Calculated properties

Q: What does TPSS give for LaVNO (P4/mmm)?
A: The maximum local spin moment is 2.351 μB.

Task: estimate the PET-OMAD-S (machine-learned potential) result for Pd8TeS (P-4) (+4.5% shear strain between [110] and [001]).
Answer: strain-induced change in total energy 3.405 meV per atom and shear stress component 1.458 GPa